Calculated properties

compound	symmetry	functional	result	lab value
MgNbBr6	P-31c	r²SCAN+rVV10	crystallographic density Dx 4.24 g/cc; energy relative to competing phases 36 meV atom⁻¹; cohesive energy (E_coh) 3.45 eV atom⁻¹	-
tetragonal KCuO	I4/mmm, #139	r²SCAN+rVV10	crystallographic density Dx 3.43 g/cc; energy relative to competing phases -58 meV atom⁻¹; cohesive energy (E_coh) 3.73 eV atom⁻¹	KCuO (KAgO type, I-4m2): density = 3.32 g/cm³ (X-ray density)
monoclinic La4N2Se3	C2/c, #15	r²SCAN+rVV10	crystallographic density Dx 6.00 g/cc; energy relative to competing phases -63 meV atom⁻¹; cohesive energy (E_coh) 5.99 eV atom⁻¹	-
orthorhombic Ca4Fe2O7	Cmce, #64	DFT-r2SCAN	crystallographic density Dx 3.91 g/cc; energy relative to competing phases 42 meV atom⁻¹; cohesive energy (E_coh) 5.51 eV atom⁻¹	-
monoclinic Sc5O2	C2/c, #15	DFT-r2SCAN	crystallographic density Dx 3.65 g/cc; energy relative to competing phases 49 meV atom⁻¹; cohesive energy (E_coh) 5.47 eV atom⁻¹; N(EF) 0.17 per eV per atom	-
Nb2Mn3Al	P63/mmc	DFT-r2SCAN	crystallographic density Dx 7.07 g/cc; energy relative to competing phases -16 meV atom⁻¹; cohesive energy (E_coh) 4.55 eV atom⁻¹; N(EF) 0.57 per eV per atom	-
pyrite-type magnesium ditelluride	-	r²SCAN+rVV10	crystallographic density Dx 5.31 g/cc; energy relative to competing phases -30 meV atom⁻¹; cohesive energy (E_coh) 2.99 eV atom⁻¹	-
Y11Ta5O28	C2/m	DFT-r2SCAN	crystallographic density Dx 6.81 g/cc; energy relative to competing phases 28 meV atom⁻¹; cohesive energy (E_coh) 7.37 eV atom⁻¹	-
hexagonal Mn3Ir	P63/mmc, #194	DFT-r2SCAN	crystallographic density Dx 10.49 g/cc; energy relative to competing phases 28 meV atom⁻¹; cohesive energy (E_coh) 4.54 eV atom⁻¹; N(EF) 0.51 per eV per atom	Mn3Ir (L12 (AuCu3 type), Pm-3m): density = 11070 kg/m³
Ca8YCr7F40	P-1	r²SCAN+U	crystallographic density Dx 3.14 g/cc; energy relative to competing phases 28 meV atom⁻¹	-
cubic Zr7MoN8	Fm-3m, #225	r²SCAN+rVV10	crystallographic density Dx 7.48 g/cc; energy relative to competing phases 52 meV atom⁻¹; cohesive energy (E_coh) 7.20 eV atom⁻¹; N(EF) 0.31 per eV per atom	-
Pb4SeS3	R-3m	r²SCAN+rVV10	crystallographic density Dx 7.73 g/cc; energy relative to competing phases 4 meV atom⁻¹; cohesive energy (E_coh) 3.69 eV atom⁻¹	-